crystal	symmetry	method	result
monoclinic BiPd5	C2/m, #12	DFT-r2SCAN	palladium 4d density of states at the Fermi energy per eV per palladium atom 0.39; bismuth 6s density of states at the Fermi energy per eV per bismuth atom 0.052; bismuth 6p density of states at the Fermi energy per eV per bismuth atom 0.34
monoclinic EuO7Si2V	C2, #5	r2SCAN+U	europium 5d density of states at the Fermi energy per eV per europium atom 0.012; europium 4f density of states at the Fermi energy per eV per europium atom 1.80; vanadium 3d density of states at the Fermi energy per eV per vanadium atom 0.64; silicon 3p density of states at the Fermi energy per eV per silicon atom 0.006; oxygen 2p density of states at the Fermi energy per eV per oxygen atom 0.042
orthorhombic B4Ta3Zr	Pmm2, #25	DFT-r2SCAN	zirconium 4d density of states at the Fermi energy per eV per zirconium atom 0.33; tantalum 5d density of states at the Fermi energy per eV per tantalum atom 0.38; boron 2p density of states at the Fermi energy per eV per boron atom 0.046
orthorhombic Co2Ga2La3	Immm, #71	DFT-r2SCAN	lanthanum 5d density of states at the Fermi energy per eV per lanthanum atom 0.71; lanthanum 4f density of states at the Fermi energy per eV per lanthanum atom 0.088; cobalt 3d density of states at the Fermi energy per eV per cobalt atom 0.78; gallium 4s density of states at the Fermi energy per eV per gallium atom 0.018; gallium 4p density of states at the Fermi energy per eV per gallium atom 0.66
orthorhombic HfIrPt	Cmcm, #63	DFT-r2SCAN	hafnium 5d density of states at the Fermi energy per eV per hafnium atom 0.35; iridium 5d density of states at the Fermi energy per eV per iridium atom 0.50; platinum 5d density of states at the Fermi energy per eV per platinum atom 0.16
hexagonal Ba3IrN3	P63/m, #176	DFT-r2SCAN	barium 5d density of states at the Fermi energy per eV per barium atom 0.24; iridium 5d density of states at the Fermi energy per eV per iridium atom 0.49; nitrogen 2p density of states at the Fermi energy per eV per nitrogen atom 0.22
monoclinic AuPoSb	C2/c, #15	r2SCAN+rVV10	gold 5d density of states at the Fermi energy per eV per gold atom 0.010; antimony 5s density of states at the Fermi energy per eV per antimony atom 0.004; antimony 5p density of states at the Fermi energy per eV per antimony atom 0.041; polonium 6p density of states at the Fermi energy per eV per polonium atom 0.080
monoclinic Ge4InIrY4	C2/m, #12	DFT-r2SCAN	yttrium 4d density of states at the Fermi energy per eV per yttrium atom 0.42; iridium 5d density of states at the Fermi energy per eV per iridium atom 0.26; indium 5s density of states at the Fermi energy per eV per indium atom 0.020; indium 5p density of states at the Fermi energy per eV per indium atom 0.14; germanium 4s density of states at the Fermi energy per eV per germanium atom 0.011; germanium 4p density of states at the Fermi energy per eV per germanium atom 0.10
tetragonal AgIr3Sc4	P4/mmm, #123	DFT-r2SCAN	scandium 3d density of states at the Fermi energy per eV per scandium atom 0.30; iridium 5d density of states at the Fermi energy per eV per iridium atom 0.17; silver 4d density of states at the Fermi energy per eV per silver atom 0.047
Cr2VO6	Pbcn	r2SCAN+U	chromium 3d density of states at the Fermi energy per eV per chromium atom 0.14; vanadium 3d density of states at the Fermi energy per eV per vanadium atom 0.028; oxygen 2p density of states at the Fermi energy per eV per oxygen atom 0.059
monoclinic BiRhSr	P21/c, #14	r2SCAN+rVV10	strontium 4d density of states at the Fermi energy per eV per strontium atom 0.14; rhodium 4d density of states at the Fermi energy per eV per rhodium atom 0.29; bismuth 6s density of states at the Fermi energy per eV per bismuth atom 0.022; bismuth 6p density of states at the Fermi energy per eV per bismuth atom 0.22
Mg14MnBi	Amm2	DFT-r2SCAN	manganese 3d density of states at the Fermi energy per eV per manganese atom 0.57; bismuth 6s density of states at the Fermi energy per eV per bismuth atom 0.013; bismuth 6p density of states at the Fermi energy per eV per bismuth atom 0.34
alpha-VIr	Cmmm	DFT-r2SCAN	vanadium 3d density of states at the Fermi energy per eV per vanadium atom 0.57; iridium 5d density of states at the Fermi energy per eV per iridium atom 0.13
Y2AgZn3	Fmmm	DFT-r2SCAN	yttrium 4d density of states at the Fermi energy per eV per yttrium atom 1.12; silver 4d density of states at the Fermi energy per eV per silver atom 0.047; zinc 3d density of states at the Fermi energy per eV per zinc atom 0.010
orthorhombic Ca6Pd5	Immm, #71	DFT-r2SCAN	calcium 3d density of states at the Fermi energy per eV per calcium atom 0.31; palladium 4d density of states at the Fermi energy per eV per palladium atom 0.097
hexagonal Ga3GePtRhSc3	P-6, #174	DFT-r2SCAN	scandium 3d density of states at the Fermi energy per eV per scandium atom 0.55; rhodium 4d density of states at the Fermi energy per eV per rhodium atom 0.28; platinum 5d density of states at the Fermi energy per eV per platinum atom 0.13; gallium 4s density of states at the Fermi energy per eV per gallium atom 0.027; gallium 4p density of states at the Fermi energy per eV per gallium atom 0.34; germanium 4s density of states at the Fermi energy per eV per germanium atom 0.008
NdPd2Si	Pnma	DFT-r2SCAN	neodymium 5d density of states at the Fermi energy per eV per neodymium atom 0.58; palladium 4d density of states at the Fermi energy per eV per palladium atom 0.19; silicon 3p density of states at the Fermi energy per eV per silicon atom 0.41
orthorhombic Ag4BrF3	Cmmm, #65	DFT-r2SCAN	silver 4d density of states at the Fermi energy per eV per silver atom 0.017; bromine 4p density of states at the Fermi energy per eV per bromine atom 0.042; fluorine 2p density of states at the Fermi energy per eV per fluorine atom 0.005
tetragonal Cu2YZn2	P4/nmm, #129	DFT-r2SCAN	yttrium 4d density of states at the Fermi energy per eV per yttrium atom 1.01; copper 3d density of states at the Fermi energy per eV per copper atom 0.093; zinc 3d density of states at the Fermi energy per eV per zinc atom 0.010
Ni6IrZn2	C2/m	DFT-r2SCAN	nickel 3d density of states at the Fermi energy per eV per nickel atom 1.02; iridium 5d density of states at the Fermi energy per eV per iridium atom 1.03; zinc 3d density of states at the Fermi energy per eV per zinc atom 0.012
Ti4ZnSiN2	P-6m2	DFT-r2SCAN	titanium 3d density of states at the Fermi energy per eV per titanium atom 0.86; zinc 3d density of states at the Fermi energy per eV per zinc atom 0.030; silicon 3p density of states at the Fermi energy per eV per silicon atom 0.27; nitrogen 2p density of states at the Fermi energy per eV per nitrogen atom 0.066
triclinic Ag4Au7Pd	P-1, #2	DFT-r2SCAN	palladium 4d density of states at the Fermi energy per eV per palladium atom 0.31; silver 4d density of states at the Fermi energy per eV per silver atom 0.043; gold 5d density of states at the Fermi energy per eV per gold atom 0.074
cubic GaMnPdRu	F-43m, #216	DFT-r2SCAN	manganese 3d density of states at the Fermi energy per eV per manganese atom 0.34; ruthenium 4d density of states at the Fermi energy per eV per ruthenium atom 1.22; palladium 4d density of states at the Fermi energy per eV per palladium atom 0.33; gallium 4s density of states at the Fermi energy per eV per gallium atom 0.027; gallium 4p density of states at the Fermi energy per eV per gallium atom 0.14
tetragonal Cr4RuTa5	P4/mmm, #123	DFT-r2SCAN	tantalum 5d density of states at the Fermi energy per eV per tantalum atom 0.31; chromium 3d density of states at the Fermi energy per eV per chromium atom 0.79; ruthenium 4d density of states at the Fermi energy per eV per ruthenium atom 0.23
tetragonal CrNb4Si3	I4/mcm, #140	DFT-r2SCAN	niobium 4d density of states at the Fermi energy per eV per niobium atom 0.54; chromium 3d density of states at the Fermi energy per eV per chromium atom 0.51; silicon 3p density of states at the Fermi energy per eV per silicon atom 0.11
monoclinic In5Ir2Y4	P2/m, #10	DFT-r2SCAN	yttrium 4d density of states at the Fermi energy per eV per yttrium atom 0.64; iridium 5d density of states at the Fermi energy per eV per iridium atom 0.35; indium 5s density of states at the Fermi energy per eV per indium atom 0.051; indium 5p density of states at the Fermi energy per eV per indium atom 0.49
Y2MnIr3P4	P-4m2	DFT-r2SCAN	yttrium 4d density of states at the Fermi energy per eV per yttrium atom 0.33; manganese 3d density of states at the Fermi energy per eV per manganese atom 0.54; iridium 5d density of states at the Fermi energy per eV per iridium atom 0.30; phosphorus 3p density of states at the Fermi energy per eV per phosphorus atom 0.16
monoclinic Ge2S3Sc6Te	C2/m, #12	DFT-r2SCAN	scandium 3d density of states at the Fermi energy per eV per scandium atom 0.49; germanium 4s density of states at the Fermi energy per eV per germanium atom 0.002; germanium 4p density of states at the Fermi energy per eV per germanium atom 0.096; tellurium 5s density of states at the Fermi energy per eV per tellurium atom 0.003; tellurium 5p density of states at the Fermi energy per eV per tellurium atom 0.075; sulfur 3p density of states at the Fermi energy per eV per sulfur atom 0.040
monoclinic Ba2GePt	P21/m, #11	DFT-r2SCAN	barium 5d density of states at the Fermi energy per eV per barium atom 0.24; platinum 5d density of states at the Fermi energy per eV per platinum atom 0.072; germanium 4s density of states at the Fermi energy per eV per germanium atom 0.013; germanium 4p density of states at the Fermi energy per eV per germanium atom 0.17
La2Ni3Si2	P21/c	DFT-r2SCAN	lanthanum 5d density of states at the Fermi energy per eV per lanthanum atom 0.74; lanthanum 4f density of states at the Fermi energy per eV per lanthanum atom 0.070; nickel 3d density of states at the Fermi energy per eV per nickel atom 0.40; silicon 3p density of states at the Fermi energy per eV per silicon atom 0.28
cubic MoSi	P213, #198	DFT-r2SCAN	molybdenum 4d density of states at the Fermi energy per eV per molybdenum atom 1.04; silicon 3p density of states at the Fermi energy per eV per silicon atom 0.11
orthorhombic CRhTi3	Cmcm, #63	DFT-r2SCAN	titanium 3d density of states at the Fermi energy per eV per titanium atom 1.30; rhodium 4d density of states at the Fermi energy per eV per rhodium atom 0.37; carbon 2p density of states at the Fermi energy per eV per carbon atom 0.11